Computed values

Compound & Space group & Functional & Result & experiment \\
\hline
KNa2AgBr4 & I-4m2 & r2SCAN+rVV10 & crystal density 3.88 g/cm^3; cohesive energy 3.00 eV per atom & - \\
NaBiTi2O6 & Pmc2_1 & r²SCAN & crystal density 6.06 g/cm^3; signed distance to the hull of all other phases (positive above) 0 meV per atom; cohesive energy 5.63 eV per atom & Na0.5Bi0.5TiO3 (alloy, rhombohedral perovskite, R3c): density = 6.01 g/cm³ (ceramic, X-ray density, powder XRD Rietveld) \\
TiSnO4 & Pc & r2SCAN+rVV10 & crystal density 5.69 g/cm^3; signed distance to the hull of all other phases (positive above) 25 meV per atom; cohesive energy 5.94 eV per atom & - \\
LuInS2 & R-3m & r2SCAN+rVV10 & crystal density 6.09 g/cm^3; signed distance to the hull of all other phases (positive above) 51 meV per atom; cohesive energy 4.93 eV per atom & - \\
Yb3AuHg2Cd3 & P-62m & r²SCAN & crystal density 11.15 g/cm^3; signed distance to the hull of all other phases (positive above) 9 meV per atom; cohesive energy 2.06 eV per atom; total DOS at the Fermi energy 0.97 per eV per atom & - \\
LiCaGe2 & Pnma & r²SCAN & crystal density 3.80 g/cm^3; signed distance to the hull of all other phases (positive above) -14 meV per atom; cohesive energy 3.43 eV per atom; total DOS at the Fermi energy 0.33 per eV per atom & - \\
SnGeTe2 & R3m & r2SCAN+rVV10 & crystal density 6.27 g/cm^3; signed distance to the hull of all other phases (positive above) 28 meV per atom; cohesive energy 3.28 eV per atom & - \\
Ba6Hf5TiO18 & P-3m1 & r²SCAN & crystal density 7.97 g/cm^3; cohesive energy 6.94 eV per atom & - \\